First-principles data

We ran r2SCAN meta-GGA on the Ag-In-Ga compound Ag$_{8}$InGa$_{4}$ in C2/m and found that its shortest Ag–Ga bond length is 2.83 Å and its shortest Ag–In bond length is 2.92 Å.

We ran r2SCAN meta-GGA on the Sr-Mg-Al compound Sr$_{3}$Mg$_{2}$Al$_{4}$ in C2/m and found that its ε$_{2}$ at 0.5 eV excluding the intraband (Drude) term is 46, its ε$_{2}$ at 0.75 eV excluding the intraband (Drude) term is 36, its ε$_{2}$ at 1 eV excluding the intraband (Drude) term is 29, its ε$_{2}$ at 1.25 eV excluding the intraband (Drude) term is 24, its ε$_{2}$ at 1.5 eV excluding the intraband (Drude) term is 17 and its ε$_{2}$ at 2 eV excluding the intraband (Drude) term is 18.

When the Mg-Pt-Cu compound MgPtCu$_{2}$ in I$\bar{4}$m2 is calculated with r2SCAN meta-GGA, the resistivity–mean free path product along the worst axis is 12.9 ×10⁻¹⁶ Ω m².

We ran r²SCAN+rVV10 on BPS$_{4}$ (boron thiophosphate) in I222 and found that its mean atoms-in-molecules (AIM) basin volume for B is 3.7 Å3, its mean atoms-in-molecules (AIM) basin volume for P is 10.5 Å3 and its mean atoms-in-molecules (AIM) basin volume for S is 29.0 Å3.

When BaZnMo$_{2}$O$_{8}$ (barium zinc molybdenum oxide) in P$\bar{3}$m1 is calculated with r2SCAN meta-GGA, the magnitude of the Zn quadrupole coupling constant is 3.13 MHz, the highest NQR transition frequency for Zn is 0.939 MHz, the main component V$_{zz}$ of the EFG tensor at Mo is 6.23 ×10²¹ V/m², the Mo quadrupolar asymmetry parameter η$_{Q}$ is 0.00, the magnitude of the Mo quadrupole coupling constant is 3.31 MHz and the highest NQR transition frequency for Mo is 0.994 MHz.

When the Mg-Hf-Zn compound MgHfZn$_{17}$ in R3m is calculated with r2SCAN meta-GGA, the intraband plasma frequency is 3.90 eV, the Fermi velocity v$_{F}$ (rms) is 6.56 ×10⁵ m/s, the electrical resistivity times electron MFP is 22.7 ×10⁻¹⁶ Ω m², the minimum plasma frequency is 3.85 eV, the max. plasma freq. is 3.99 eV and the ρ × λ (best axis) is 22.5 ×10⁻¹⁶ Ω m².

We ran r²SCAN+rVV10 on Sr2YInTe5 in Cmc21 and found that its formation energy from the elements is -1.5 eV/atom.

When the Ir-Pd-Pt compound IrPd$_{2}$Pt$_{3}$ in C2/m is calculated with r2SCAN meta-GGA, the density of states at the Fermi level is 1.57 per eV per atom.

When CaMgCu2Ga2 in P-3m1 is calculated with r2SCAN meta-GGA, the single-crystal elastic constant C11 is 159 GPa, the single-crystal elastic constant C12 is 48.3 GPa, the single-crystal elastic constant C13 is 26.4 GPa, the single-crystal elastic constant C33 is 105 GPa, the single-crystal elastic constant C44 is 30.8 GPa and the single-crystal elastic constant C14 is 7.6 GPa.

We ran r2SCAN meta-GGA on Ag1 Ca1 O8 S2 in P$\bar{1}$ and found that its computed smallest direct band-gap energy E$_{g}$,dir is 0.88 eV.

We ran r2SCAN meta-GGA on CsTa3O6(SeO3)2 in P-3m1 and found that its energy separation between the two highest valence bands is 0.04 eV.

We ran r2SCAN meta-GGA on YBiSn$_{2}$O$_{7}$ (yttrium bismuth tin oxide) in Imma and found that its band-gap shift per unit pressure is 9.0 meV/GPa, its computed volumetric deformation potential of the energy gap is -1.62 eV, its computed a$_{V}$ (lowest direct gap) is -1.62 eV and its bulk modulus is 181 GPa.